* InAlSeTe [P3m1], Cd_In (next to 1 Al and 3 Te), 1 in 8: hybrid DFT (HSE06) computed HOMO-LUMO gap 0.000 eV
* HfTaS2Te2 [P2/m]: DFT (LDA) DOS near EF (about ±0.2 eV) 0.477 states/eV per atom